Simulation summary

Hf<sub>3</sub>Rh<sub>4</sub> (11-20) (space group R-3) by r²SCAN → γ<sub>surf</sub> 2.06 J m⁻²
Ag4TeS5 (space group P-1) by r2SCANh → atomic volume 25.4 Å3/atom
Ti<sub>2</sub>Nb<sub>2</sub>SiC<sub>3</sub> (10-10) (space group P6<sub>3</sub>/mmc) by r²SCAN → γ<sub>surf</sub> 2.07 J m⁻²
Bi<sub>2</sub>In<sub>4</sub>Se<sub>9</sub> (101) (space group P2<sub>1</sub>/m) by HSE06, as a correction to r2SCAN+rVV10 → ionisation energy calculated with HSE06 5.27 eV, E<sub>vac</sub> − E<sub>CBM</sub> (HSE06, most stable face) 3.52 eV
Ag<sub>16</sub>Cu<sub>8</sub>TcP<sub>7</sub>Se<sub>32</sub> (001) (space group P1) by r²SCAN → γ<sub>surf</sub> 0.32 J m⁻²
Ti<sub>2</sub>V<sub>3</sub>C<sub>4</sub> (space group C2/m), interstitial helium atom (He<sub>i</sub>) by r²SCAN → He–host binding energy for a single guest atom -2.86 eV, change in cell volume induced by one extra helium atom 6.3 Å^3, change in total magnetization of the cell upon insertion of one He atom 0.00 μ_B
Nb9VO25 (space group I-4) by r²SCAN → ΔE<sub>f</sub> -2.86 eV per atom
WMo<sub>2</sub> (001) (space group Fmmm), slab: large by RPBE → energy of carbon adsorption with the revised Perdew–Burke–Ernzerhof (RPBE) functional 1.41 eV, energy of oxygen adsorption with the revised Perdew–Burke–Ernzerhof (RPBE) functional -1.49 eV, difference in energy of adsorption (C minus O) at the GGA-RPBE level 2.91 eV